Calculated properties

At the r2SCAN, against HSE06's band edges level, As on Se's site in Bi4O4Se3 (Amm2) shows a defect donor level below the conduction band edge of 0.80 eV, a deepest defect transition level, from the nearer of the VBM and CBM of 0.43 eV, an acceptor energy level EA measured from the top of the valence band of 0.43 eV, a classical capture barrier height in the configuration coordinate diagram of 0.18 eV and an acceptor PL peak energy of 0.56 eV. According to r2SCAN, against HSE06's band edges, a Se interstitial defect in La4Bi2O9 (P1) has a defect donor level below the conduction band edge of 2.27 eV, an acceptor energy level EA measured from the top of the valence band of 1.69 eV and a deepest defect transition level, from the nearer of the VBM and CBM of 1.69 eV. At the r2SCAN+rVV10, against HSE06's band edges level, a Ni interstitial defect in Ag2MgGeSe4 (I-4) shows a defect donor level below the conduction band edge of 0.85 eV and a deepest defect transition level, from the nearer of the VBM and CBM of 0.73 eV. At the r2SCAN, against HSE06's band edges level, a Co-for-Al substitution in YAM (YAM) shows a defect donor level below the conduction band edge of 4.25 eV, an acceptor energy level EA measured from the top of the valence band of 3.36 eV, a deepest defect transition level, from the nearer of the VBM and CBM of 2.67 eV, a defect PL peak position of 2.30 eV and a classical capture barrier height in the configuration coordinate diagram of 1.24 eV.